First-principles data

monoclinic gallium sesquioxide, defect pair of a Zr-for-Ga substitution and a Ga-site vacancy, Ga sites with 4 O ligands, mean bond length 1.84 Å, and 4 O ligands, mean bond length 1.84 Å, net spin moment 1 μB when the charge is +1 and 2 μB when it is 0, metastable geometry at charge +1; DD-r2SCAN (remark: it has rearranged away from the named sites; one charge is never the lowest (negative U); may be a broken-symmetry spin state; its two charges lie on unlike sites; from an extrapolated curve; such barriers missed their lab check, and real ones can be far lower); height of the crossing point above the initial-state minimum in the configuration coordinate diagram, electron capture at q = +1 1.23 eV; E_b (Marcus), electron capture, q = +1 1.75 eV